## YNi2Cd (P6_3/mmc)
PET-OMat-S (machine-learned potential) results
formation energy per atom: -0.3 eV/atom

## Pd3Cu2In2 (R-3m), +1% equibiaxial strain in (0001), other strain components zero
HSEsol results
electronic density of states near the Fermi level (within about 0.2 eV): 0.284 states/eV per atom
energy relative to the unstrained structure: 3.078 meV atom⁻¹
direction-averaged in-plane stress σip (positive for tension): 3.080 GPa

## CaBi2ZrO6 (R3)
SevenNet-0 (machine-learned potential) results
formation energy per atom: -2.2 eV/atom

## Re13Fe3 (Amm2)
PBEsol results
degree of spin polarisation around EF: -7.13 %

## La2InO2 (I4/mmm), -0.8% isotropic strain within the (001) plane
r²SCAN results
perpendicular strain ε⊥ along the (001) normal: 0.884 %

## Zr2RuPt3Si4 (P-4m2), 20 GPa
HSE06 results
electronic density of states near the Fermi level (within about 0.2 eV): 0.244 states/eV per atom

## Mn2AgSnTe4 (I-42m), on the lattice of Mn2AgSnSe4
v2-sregTM results
calculated band-gap energy: 0.0 eV

## Ti2Co3Ni2Al3 (P4mm)
WC results
electronic density of states near the Fermi level (within about 0.2 eV): 0.793 states/eV per atom
maximum spin magnetic moment on a single atom: 0.000 μ_B

## CO2 (carbon dioxide) (Pnma)
MGGAC results
effective mass of electrons: 0.73 mₑ

## C4H12Pb (Pnma)
HSE06+D3(BJ) results
remark: doubtful
hole effective mass (harmonic mean over directions): 4.459 mₑ

## La3Li3Bi4 (I-43d)
EV93 results
calculated band-gap energy: 0.4 eV

## cubic perovskite potassium niobate
r²SCAN results
calculated band-gap energy: 1.9 eV

## NbSBr2 (C2)
HSE06+D3 results
density ρ: 4.386 g/cm³
average nearest-neighbor distance ⟨dNN⟩: 2.381 Å
lattice parameter a: 13.07 Å
unit-cell parameter b: 4.915 Å
lattice parameter c: 6.994 Å
∠(a, c) of the conventional cell: 106.3 deg

## Sr2CoPt3Si4 (P-4m2)
PBEsol+DMFT results
largest lasting magnetic moment of any d shell in the paramagnetic regime: 0.576 μ_B
largest instantaneous d-shell magnetic moment: 1.477 μ_B
quasiparticle mass renormalization: 1.449

## TiReSe4 (P-3m1)
rev-vdW-DF2 results
electronic density of states near the Fermi level (within about 0.4 eV): 0.671 states/eV per atom

## Ag2HgSiO4 (I-4)
r²SCAN results
average volume per atom: 14 A^3/atom